Calculations on a defect pair of an O substitutional on C and a missing Si atom (OC–VSi) in beta-SiC (3C polytype, charge -1, spin 1/2, about Cs symmetry, nucleus: C with 3 Si at 1.83 Å, with the most spin) with DD-PBE0 on HSE06 geometries yield an isotropic ¹³C hyperfine coupling a of 120 MHz, an axial ¹³C hyperfine coupling b (A∥ = a + 2b) of 55.1 MHz and a net spin on the atom (in its Voronoi cell) of 0.627 electrons.